Simulation summary

| Compound | Symmetry | Case | Method | Remark | Theoretical band-gap energy [eV] |
|---|---|---|---|---|---|
| Pb₄SSe₃ | Imma | - | HSE03 | - | 0.55 |
| SnZr₃Hf₄ | Pmm2 | uniaxially strained by -1.5% along [010], zero transverse strain | PBEsol | - | 0.00 |
| InPb₂SbO₆ | P4/mmm | - | PBEsol | - | 0.48 |
| CsLiZnF4 | P4/mmm | at 4 GPa | mBJ | - | 6.64 |
| SnPb₃O₄ | Pm | (001) plane strained biaxially by +2% | HSE06@PBE | - | 2.43 |
| Bi₂Ca₂O₅ | P2₁/c | - | PBE | - | 2.07 |
| Ge₂As₂Te₅ | P3̄m1 | (0001) plane strained biaxially by +1.5% | HSE06@PBE | doubtful: the step to a band edge, which was taken from another method's bands, may not hold here | 0.46 |
| SiZr₂GeO₈ | Pmm2 | - | HSE06@PBE | - | 3.21 |